HSE06 hybrid DFT run on hexagonal Nb4WCN4 [P-6m2, #187] finished: density of states within about 0.2 eV of the Fermi level = 0.195 states/eV per atom
DFT (PBEsol) run on PtSi2 [Pnnm] finished: density of states within about 0.2 eV of the Fermi level = 0.327 states/eV per atom, Drude plasma energy (mean over directions) = 4.124 eV, resistivity times mean free path, ρλ (mean over directions) = 17.01 10⁻¹⁶ Ω m²